Simulation summary

Cd4 Se5 Zn1 in Cm by PBE -> volume 28.5 Å³/atom